AgSbCl$_{4}$ in C2/m, +2% equibiaxial strain in (100) by vdW-DF-cx -> volume 27 Å³/atom
nickel selenide in P4$_{2}$/mmc, -3% strain applied along the [001] axis by PBEsol -> calculated band gap 0.0 eV
GaAl$_{2}$As$_{3}$ in I-4m2, +2% equibiaxial strain in (001) by MACE-MPA-0 (machine-learned potential) -> volume 24 Å³/atom
CdSc$_{2}$S$_{4}$ in Aem2 by PBE (remark: doubtful: it includes the strain energy of another functional's geometry) -> formation energy -1.4 eV/atom